{"compound": "NiAu3 intermetallic", "space_group": "P4/mmm, no. 123", "system": "(110) surface plane, 6.1 Å thick layer", "method": "HSE06", "calculated band gap [eV]": 0.0}